First-principles data

| Compound | System | Method | Remark | Reverse barrier from the adsorbed products [eV] |
|---|---|---|---|---|
| α-cristobalite SiO2(101) with 4.9 single silanols per nm² | reaction Zr-O-H* + InMe3 → Zr-O-InMe2* + CH4 (next cycle's ligand exchange; following O-H* + ZrCl4 → O-ZrCl3* + HCl and then O-ZrCl3* + H2O → O-ZrCl2(OH)* + HCl and then O-ZrCl2(OH)* + H2O → O-ZrCl(OH)2* + HCl and then O-ZrCl(OH)2* + H2O → O-Zr(OH)3* + HCl; the grafted Zr is bonded to one O and one OH of the surface), 1.63 nm² cell | RPBE//r2SCAN+rVV10 | r2SCAN+rVV10 missed its lab check on barriers; other bonds change too | 1.78 |